{"compound": "clean α-quartz SiO₂(0001) terminated with Si–O–Si bridges", "system": "reaction WF6 → WF5* + F* (dissociative adsorption), 1.44 nm² cell", "method": "rev-vdW-DF2//r²SCAN+rVV10", "remark": "r2SCAN+rVV10 missed its lab check on barriers; may be largely strain", "E_a (from the adsorbed state) [eV]": 2.57, "TS energy relative to isolated reactants [eV]": 2.36, "overall reaction barrier, taken as the largest uphill energy difference from any earlier to any later state [eV]": 2.57}